Simulation summary

RPBE ΔSCF on r²SCAN+rVV10 geometries run on O-covered W(110) (0.50 ML, threefold sites, 2×1), surface W atom (bonded to O and 10 W, and to C of the adsorbate; 1.1 Å below the adsorbate-free surface's top heavy atom; one of 2 alike) beside the adsorbed product of the step AlMe3 → AlMe2* + Me*, adsorption density 0.88 nm⁻² (remark: its lab check passed, but had no case like this; the product may have lower forms) finished: W 4f7/2 binding energy (referenced to the Fermi level, calibrated to one measured line) = 31.55 eV, tungsten 4f7/2 core-electron binding energy shift (ΔCEBE) from the same level in the substrate = 0.16 eV